Calculated properties

| Formula | Space group | System | Theory | Remark | γ_surf [J/m^2] |
|---|---|---|---|---|---|
| Sc8V7O28(NO4) | I-42m, No. 121 | (100) surface plane | r2SCAN | - | 0.83 |
| Ba5Pt2Ga2O5 | P4/mmm, No. 123 | (110) surface plane | r2SCAN | - | 0.64 |
| Ba7Sr6Hg(O2)14 | P-1, No. 2 | (011) surface plane | r2SCAN | may be polar | 0.55 |
| Ta17Zn5 | P2/m, No. 10 | (001) surface plane | PBEsol | - | 1.36 |
| Y4AlO6(AsO4) | Cc, No. 9 | (110) surface plane | r2SCAN | may be polar | 1.28 |
| FeGa4 | Im-3m | (100) surface | r2SCAN | - | 1.31 |
| rock-salt LaP | Fm-3m | (100) surface | r2SCAN | - | 0.66 |
| Sr4Mg2WTeO12 | P-1, No. 2 | (011) surface plane | r2SCAN+rVV10 | - | 1.63 |
| Na3La8CuNb4O24 | P-1, No. 2 | (111) surface plane | r2SCAN | - | 0.90 |
| YPt2Al | P6_3/mmc, No. 194 | (20-23) surface plane | r2SCAN | - | 1.59 |
| La2LuThN4 | P2/m, No. 10 | (111) surface plane | r2SCAN | - | 0.86 |
| RbCa2Cl5 | C2/m | (15-2) surface | r2SCAN+rVV10 | - | 0.24 |